Crystal; Space group; Theory; Volume per atom [Å³/atom]
Ga4Pd3Ca2; #64; r2SCAN meta-GGA; 18.3